tetragonal Cu2BaS2 | r2SCAN+rVV10 | DOS effective mass of electrons mde 0.45 m0 | effective electron mass mn* in the direction of lowest mass 0.21 m0 | m*e along the heaviest axis 2.59 m0 | splitting between the lowest and next conduction bands at the conduction band minimum 1.33 eV | density of states effective mass of holes mdh 3.62 m0 | smallest principal effective mass of holes 1.08 m0
AgBiBr4 (silver bismuth bromide) [No. 74] | r2SCAN+rVV10 | DOS effective mass of electrons mde 1.21 m0 | effective electron mass mn* in the direction of lowest mass 0.27 m0 | m*e along the heaviest axis 1.52 m0 | splitting between the lowest and next conduction bands at the conduction band minimum 1.10 eV | density of states effective mass of holes mdh 6.33 m0 | smallest principal effective mass of holes 0.89 m0
CaPbBr4 (calcium lead bromide) [No. 14] | r2SCAN meta-GGA | DOS effective mass of electrons mde 0.56 m0 | effective electron mass mn* in the direction of lowest mass 0.28 m0 | m*e along the heaviest axis 1.72 m0 | splitting between the lowest and next conduction bands at the conduction band minimum 0.62 eV | density of states effective mass of holes mdh 0.83 m0 | smallest principal effective mass of holes 0.69 m0
InOI [No. 29] | r2SCAN meta-GGA | DOS effective mass of electrons mde 0.28 m0 | effective electron mass mn* in the direction of lowest mass 0.27 m0 | m*e along the heaviest axis 0.33 m0 | splitting between the lowest and next conduction bands at the conduction band minimum 1.99 eV | density of states effective mass of holes mdh 1.86 m0 | smallest principal effective mass of holes 0.74 m0
ZrHfSeS5 [No. 6] | r2SCAN+rVV10 | DOS effective mass of electrons mde 1.18 m0 | splitting between the lowest and next conduction bands at the conduction band minimum 0.66 eV | density of states effective mass of holes mdh 2.56 m0 | smallest principal effective mass of holes 0.58 m0 | energy separation between the highest and second-highest valence bands at the VBM k-point 0.37 eV | closest approach in energy of the next band to the lowest conduction band in the vicinity of the CBM 0.58 eV
Cs2AgPbCl5 [Ima2] | r2SCAN meta-GGA | DOS effective mass of electrons mde 1.58 m0 | effective electron mass mn* in the direction of lowest mass 0.31 m0 | m*e along the heaviest axis 15 m0 | splitting between the lowest and next conduction bands at the conduction band minimum 0.02 eV | density of states effective mass of holes mdh 4.30 m0 | smallest principal effective mass of holes 1.29 m0
NaCrO2 (sodium chromium oxide) [No. 141] | r2SCAN+U+rVV10 | DOS effective mass of electrons mde 1.70 m0 | closest approach in energy of the next band to the lowest conduction band in the vicinity of the CBM 0.09 eV | effective electron mass mn* in the direction of lowest mass 0.65 m0 | m*e along the heaviest axis 14.54 m0 | splitting between the lowest and next conduction bands at the conduction band minimum 0.30 eV | density of states effective mass of holes mdh 5.45 m0
SiAsCl [Pnnm] | r2SCAN+D4 | DOS effective mass of electrons mde 1.21 m0 | closest approach in energy of the next band to the lowest conduction band in the vicinity of the CBM 0.00 eV | effective electron mass mn* in the direction of lowest mass 0.13 m0 | m*e along the heaviest axis 4.96 m0 | splitting between the lowest and next conduction bands at the conduction band minimum 0.05 eV | density of states effective mass of holes mdh 1.10 m0
PbIn2S4 [Pnma] | r2SCAN meta-GGA | DOS effective mass of electrons mde 1.73 m0 | effective electron mass mn* in the direction of lowest mass 0.56 m0 | m*e along the heaviest axis 1.26 m0 | splitting between the lowest and next conduction bands at the conduction band minimum 0.00 eV | density of states effective mass of holes mdh 2.27 m0 | smallest principal effective mass of holes 1.31 m0
Sb2Te3 [No. 164] | r2SCAN meta-GGA | DOS effective mass of electrons mde 0.55 m0 | lowest eigenvalue of the electron effective-mass tensor at the r2SCAN level 0.12 m0 | r2SCAN electron effective mass along the heaviest direction 0.27 m0 | splitting between the lowest and next conduction bands at the conduction band minimum 0.36 eV | density of states effective mass of holes mdh 0.12 m0 | smallest principal effective mass of holes 0.12 m0 [experiment: Sb2Te3 (trigonal, R-3m): hole mass = 0.34 m_e (density-of-states)]
ordered Sn0.5Ge0.5I2 [No. 11] | r2SCAN meta-GGA | DOS effective mass of electrons mde 1.96 m0 | effective electron mass mn* in the direction of lowest mass 0.09 m0 | m*e along the heaviest axis 27.03 m0 | splitting between the lowest and next conduction bands at the conduction band minimum 0.00 eV | density of states effective mass of holes mdh 1.47 m0 | smallest principal effective mass of holes 0.39 m0
Al2SiO5 [Pnnm] | r2SCAN meta-GGA | DOS effective mass of electrons mde 0.47 m0 | effective electron mass mn* in the direction of lowest mass 0.46 m0 | m*e along the heaviest axis 0.49 m0 | splitting between the lowest and next conduction bands at the conduction band minimum 2.11 eV | density of states effective mass of holes mdh 4.32 m0 | smallest principal effective mass of holes 2.43 m0